Computed values

Task: estimate the r2SCAN meta-GGA result for an extra Sc atom in amorphous La2O3 (charge +3, mean over cells' lowest sites) (remark: this method missed its lab check; a learned potential made the glass).
Answer: distance from Sc to its nearest neighbor 1.99 Å